Q: What does rigid-ion Morse (force field) give for BaCaTi₂O₆ in Imm2, #44 (+1% biaxial strain in the (001) plane) (remark: doubtful)?
A: The volume per atom is 12 A^3/atom.